Simulation summary

Compound  Case  Theory  Remark  Result
O interstitial near the interfaces of a HfO2/SiO2/Si(110) gate stack  1.1 Å into the amorphous HfO2 from interface 3, the second interface of SiO2 with HfO2, bonded to 3 Hf + 1 O at charge 0, bonded to 2 Hf at charge -2  hybrid DFT (HSE06)  one site in one model; one charge is only metastable; this method missed its lab check  thermodynamic transition level ε(0/-1) relative to the Si valence band maximum -0.50 eV; distance of the (0/-1) trap level below EC of Si 1.62 eV; ε(0/-1) − E_VBM, a-HfO2 2.12 eV; trap depth below the conduction band of amorphous HfO2, 0/-1 transition 3.43 eV; ε(0/-1) − E_VBM, a-SiO2 2.75 eV; trap depth below the conduction band of amorphous SiO2, 0/-1 transition 4.73 eV
near-interface Si vacancy in Al2O3/Si(001)  4.6 Å into the Si from interface 1, the upper (001) face of Si against Al2O3, at a site bonded to 4 Si  HISS  one site in one model; a metastable level in HSE06; the defect moves or rebonds away from this site; a nearby site is lower; a lower state of another sort isn't counted; includes a wider rearrangement of the stack; not converged with the cell's size; the same calculation in HSE06 missed its lab check  thermodynamic transition level ε(-1/-2) relative to the Si valence band maximum 0.67 eV
interstitial H near the interface of nitrided SiO2 on Si(110)  9.4 Å into the Si from interface 1, bonded to 2 Si at charge +1, bonded to 1 Si at charge -1  hybrid DFT (HSE06)  one site in one model; a metastable level; this method missed its lab check  thermodynamic transition level ε(+1/0) relative to the Si valence band maximum 0.92 eV; distance of the (+1/0) trap level below EC of Si 0.21 eV; ε(+1/0) − E_VBM, a-SiO2 4.39 eV; trap depth below the conduction band of amorphous SiO2, +1/0 transition 3.08 eV
H-decorated O vacancy close to the interface of HfO2 on Si(001)  2.7 Å into the amorphous HfO2 from interface 1, the upper (001) face of Si against HfO2  DFT (r2SCAN)  one site in one model; the passivant doesn't stay bonded at the defect; a nearby site is lower; a lower state of another sort isn't counted; includes a wider rearrangement of the stack; its depth differs with its charge; the same calculation in HSE06 missed its lab check  thermodynamic transition level ε(+3/+1) relative to the Si valence band maximum 0.12 eV
N_Si near the Si2N2O/Si(001) interface  3.9 Å into the Si from interface 1  TASK  one site in one model; the same calculation in HSE06 missed its lab check  thermodynamic transition level ε(0/-1) relative to the Si valence band maximum 0.59 eV
near-interface V_O in a ZrO2/SiO2/Si(001) heterostructure  1.7 Å into the amorphous SiO2 from interface 3, the second interface of SiO2 with ZrO2, at a site bonded to 2 Si  hybrid DFT (HSE06)  one site in one model; includes a wider rearrangement of the stack; not converged with the cell's size; this method missed its lab check  thermodynamic transition level ε(+2/0) relative to the Si valence band maximum 0.16 eV; distance of the (+2/0) trap level below EC of Si 0.97 eV; ε(+2/0) − E_VBM, a-ZrO2 3.46 eV; trap depth below the conduction band of amorphous ZrO2, +2/0 transition 1.61 eV; ε(+2/0) − E_VBM, a-SiO2 3.99 eV; trap depth below the conduction band of amorphous SiO2, +2/0 transition 3.49 eV
near-interface Si vacancy in Si4O5N2/Si(001)  0.6 Å into the Si from interface 2, at a site bonded to 2 O + 2 Si  HISS  one site in one model; a metastable level in HSE06; a nearby site is lower; a lower state of another sort isn't counted; the defect moves or rebonds away from this site; includes a wider rearrangement of the stack; its rebonding leaves an atom further out short of a bond; the same calculation in HSE06 missed its lab check  thermodynamic transition level ε(0/-1) relative to the Si valence band maximum 1.29 eV; thermodynamic transition level ε(-1/-2) relative to the Si valence band maximum 1.36 eV
F-decorated N vacancy close to the interface of Si3N4 on Si(001)  3.7 Å into the amorphous Si3N4 from interface 1  TASK  one site in one model; one charge is only metastable; the same calculation in HSE06 missed its lab check  thermodynamic transition level ε(+2/0) relative to the Si valence band maximum -0.02 eV; thermodynamic transition level ε(+1/0) relative to the Si valence band maximum -0.89 eV